PBE0-D3(BJ)//ωB97X-D3(BJ) run on gas-phase DEA reaction OsOCl₃ + e⁻ → OsOCl₂ + Cl⁻ (remark: not checked against measurements) finished: thermochemical onset at 0 K = -0.85 eV
CCSD(T)//ωB97X-D3(BJ) run on the gas-phase dissociative electron attachment e⁻ + SbCl5 → SbCl4⁻ + Cl (remark: not checked against measurements) finished: thermochemical onset at 0 K = -1.93 eV
PBE0-D3(BJ)//ωB97X-D3(BJ) run on gas-phase dissociative ionization e⁻ + BCl3(NCMe) → BCl3 + MeCN⁺ + 2 e⁻, NCMe: acetonitrile (remark: not checked against measurements) finished: thermochemical onset at 0 K = 12.19 eV
CCSD(T)//ωB97X-D3(BJ) run on the gas-phase dissociative electron attachment e⁻ + SiMe2(NCO) → SiMe2 + NCO⁻ (remark: not checked against measurements) finished: thermochemical onset at 0 K = 0.47 eV
ωB97M-V//ωB97X-D3(BJ) run on the gas-phase dissociative electron attachment e⁻ + BCl2(OH2) → BCl(OH2)⁻ + Cl (remark: not checked against measurements) finished: thermochemical onset at 0 K = 3.31 eV
PBE0-D3(BJ)//ωB97X-D3(BJ) run on dissociative attachment (e + SCl → S + Cl⁻, gas phase) (remark: not checked against measurements) finished: thermochemical onset at 0 K = -0.48 eV
CCSD(T)//ωB97X-D3(BJ) run on the gas-phase dissociative ionization e⁻ + CH3CO → CH2=C=O + H⁺ + 2 e⁻, parent molecule: acetyl radical (remark: not checked against measurements) finished: thermochemical onset at 0 K = 15.40 eV
r2SCAN-D4//ωB97X-D3(BJ) run on the gas-phase dissociative electron attachment e⁻ + AsH2(iPr) → AsH2 + iPr⁻ (remark: not checked against measurements) finished: thermochemical onset at 0 K = 2.62 eV
B2GP-PLYP-D3(BJ)//ωB97X-D3(BJ) run on the gas-phase dissociative electron attachment e⁻ + Ge(SH) → Ge + SH⁻ (remark: not checked against measurements; an atom's spin-orbit lowering may be too small) finished: thermochemical onset at 0 K = 1.14 eV
r2SCAN-D4//ωB97X-D3(BJ) run on gas-phase dissociative electron attachment e⁻ + NMe2Pr → nPr⁻ + NMe2, parent molecule: N,N-dimethylpropylamine (remark: not checked against measurements) finished: thermochemical onset at 0 K = 3.08 eV
ωB97M-V//ωB97X-D3(BJ) run on CF₃⁻ formation from CF₃SF₅ by gas-phase DEA with loss of neutral SF₅, parent molecule: trifluoromethylsulfur pentafluoride (remark: not checked against measurements) finished: thermochemical onset at 0 K = 0.97 eV
r2SCAN-D4//ωB97X-D3(BJ) run on dissociative electron attachment to gas-phase NiCl₂(NH₃) yielding NiCl(NH₃)⁻ + Cl (remark: not checked against measurements; a ground state's spin is unsure) finished: thermochemical onset at 0 K = 3.03 eV
B2GP-PLYP-D3(BJ)//ωB97X-D3(BJ) run on gas-phase dissociative electron attachment e⁻ + RuMeCl2 → RuCl2⁻ + CH3 (remark: not checked against measurements) finished: thermochemical onset at 0 K = -0.78 eV
CCSD(T)//ωB97X-D3(BJ) run on the gas-phase dissociative electron attachment e⁻ + ScCl2(NHMe) → ScCl(NHMe) + Cl⁻ (remark: not checked against measurements) finished: thermochemical onset at 0 K = 1.91 eV
B2GP-PLYP-D3(BJ)//ωB97X-D3(BJ) run on electron-impact cracking of SiHF gas to SiH⁺ + F + 2e⁻ (remark: not checked against measurements) finished: thermochemical onset at 0 K = 13.97 eV
ωB97M-V//ωB97X-D3(BJ) run on gas-phase ion-pair formation e⁻ + IrCp(C2H4)(CO) → IrCp(CO)⁻ + C2H4⁺ + e⁻ (remark: not checked against measurements) finished: thermochemical onset at 0 K = 11.29 eV
PBE0-D3(BJ)//ωB97X-D3(BJ) run on the gas-phase ion-pair formation e⁻ + SnH3I → SnH2I⁺ + H⁻ + e⁻ (remark: not checked against measurements) finished: thermochemical onset at 0 K = 9.94 eV
CCSD(T)//ωB97X-D3(BJ) run on the gas-phase dissociative electron attachment e⁻ + F2 → F⁻ + F, parent molecule: fluorine (remark: not checked against measurements) finished: thermochemical onset at 0 K = -1.82 eV
ωB97M-V//ωB97X-D3(BJ) run on gas-phase dissociative ionization e⁻ + HfCp(NH2)3 → HfCp(NH2)2⁺ + NH2 + 2 e⁻ (remark: not checked against measurements) finished: thermochemical onset at 0 K = 9.89 eV
B2GP-PLYP-D3(BJ)//ωB97X-D3(BJ) run on gas-phase electron-impact dissociative ionization GeCl₃(O₂CH) + e⁻ → Cl⁺ + GeCl₂(O₂CH) + 2e⁻ (remark: not checked against measurements) finished: thermochemical onset at 0 K = 16.66 eV
ωB97M-V//ωB97X-D3(BJ) run on the gas-phase dissociative electron attachment e⁻ + Ta(NtBu)(NMe2)2 → Ta(NMe2)2⁻ + NtBu (remark: not checked against measurements) finished: thermochemical onset at 0 K = 5.73 eV
B2GP-PLYP-D3(BJ)//ωB97X-D3(BJ) run on the gas-phase dissociative ionization e⁻ + Rh(CO)(N2) → Rh(CO)⁺ + N2 + 2 e⁻ (remark: not checked against measurements) finished: thermochemical onset at 0 K = 8.88 eV
r2SCAN-D4//ωB97X-D3(BJ) run on dissociative electron attachment to gas-phase CrO₂F₂ yielding CrO₂F⁻ + F (remark: not checked against measurements; the double hybrid and the other functionals disagree) finished: thermochemical onset at 0 K = 1.95 eV
r2SCAN-D4//ωB97X-D3(BJ) run on gas-phase dissociative electron attachment e⁻ + SnMe2F → SnMe2⁻ + F (remark: not checked against measurements) finished: thermochemical onset at 0 K = 3.34 eV
r2SCAN-D4//ωB97X-D3(BJ) run on dissociative electron attachment to gas-phase SiF₃O yielding SiF₃⁻ + O (remark: not checked against measurements) finished: thermochemical onset at 0 K = 2.77 eV
r2SCAN-D4//ωB97X-D3(BJ) run on gas-phase dissociative electron attachment e⁻ + TiEt → Ti + C2H5⁻ (remark: not checked against measurements; a ground state's spin is unsure) finished: thermochemical onset at 0 K = 2.95 eV
r2SCAN-D4//ωB97X-D3(BJ) run on gas-phase dissociative ionization e⁻ + AlF3(py) → AlF3⁺ + pyridine + 2 e⁻, py: pyridine (remark: not checked against measurements) finished: thermochemical onset at 0 K = 15.65 eV
ωB97M-V//ωB97X-D3(BJ) run on the gas-phase dissociative ionization e⁻ + PH2(NEt2) → PH2 + NEt2⁺ (rearranged) + 2 e⁻ (remark: not checked against measurements) finished: thermochemical onset at 0 K = 7.86 eV
PBE0-D3(BJ)//ωB97X-D3(BJ) run on the gas-phase ion-pair formation e⁻ + SnCl3(NEtMe) → SnCl2(NEtMe)⁺ + Cl⁻ + e⁻ (remark: not checked against measurements) finished: thermochemical onset at 0 K = 7.59 eV
ωB97M-V//ωB97X-D3(BJ) run on gas-phase DEA reaction CF₃CF₂CH₃ + e⁻ → CF₃CF₂CH₂ + H⁻, parent molecule: 1,1,1,2,2-pentafluoropropane (remark: not checked against measurements) finished: thermochemical onset at 0 K = 3.71 eV
PBE0-D3(BJ)//ωB97X-D3(BJ) run on H⁻ formation from gaseous AlH(NH₂)₂ by electron-induced ion-pair dissociation, leaving Al(NH₂)₂⁺ (remark: not checked against measurements) finished: thermochemical onset at 0 K = 9.64 eV
CCSD(T)//ωB97X-D3(BJ) run on gas-phase dissociative electron attachment e⁻ + AlCl2(SMe) → AlCl2 + SMe⁻ (remark: not checked against measurements) finished: thermochemical onset at 0 K = 2.01 eV